| Formula | Space group | Case | Theory | E_f [eV atom⁻¹] | experimental value |
|---|---|---|---|---|---|
| CdGa₂SnP₄ | P-42m, no. 111 | - | r2SCAN | -0.3 | - |
| MoPO4 | Cmcm | - | r2SCAN+U | -2.3 | - |
| AgNiCoPdO₄ | P2/m, no. 10 | - | r2SCAN | -0.9 | - |
| CuB₄S₅ | C2/m, no. 12 | - | r2SCAN | -0.4 | - |
| Fe3Cr3W8N16 | R-3m | - | r2SCAN | -0.6 | - |
| skutterudite Ge₃Ir₂Se₃ | - | - | r2SCAN+rVV10 | -0.5 | - |
| Cs₃RbPb₂Si₂ | I-4c2, no. 120 | - | r2SCAN | -0.2 | - |
| Ga₄AsN₅ | Pm, no. 6 | spin-restricted | r2SCAN+rVV10 | -0.5 | - |
| Sr3Ta6Si4O26 | P-62m | - | r2SCANh | -3.2 | - |
| Cr6AlSi2B6 | Cmmm | - | PBEsol | -0.5 | - |
| Mg₂Cd₂SeS₃ | R3m, no. 160 | - | r2SCAN | -1.2 | - |
| Zr2MoN4 | Pnma | - | HSE06 | -1.1 | - |
| α-GeTe | R3m, no. 160 | - | HSE06 | -0.1 | formation enthalpy -7.8 kcal/mol (298 K) |
| TlSn₂SbTe₂ | P-3m1, no. 164 | - | r2SCAN | -0.2 | - |
| MgRu₂Zn | I4/mmm, no. 139 | - | r2SCAN | 0.1 | - |
| LaCrO4 | P21/c | - | r2SCAN+U | -2.8 | - |